DFT results

With evGW0@r2SCAN, we obtain for MgGa2SnO6 (P-3m1) a strong optical absorption onset E_onset at 10 μm⁻¹ of 5.761 eV, a reflectance at 589 nm of 8.215 %, an index of refraction at 589 nm of 1.804, an Im(ñ) at 589 nm of 0.000, an index of refraction at 193 nm of 1.957 and an Im(ñ) at 193 nm of 0.193.

Calculations on Li4MnVP3O12 (P1) with PBEsol+U yield a total magnetic moment per atom of 0.33 Bohr magnetons per atom.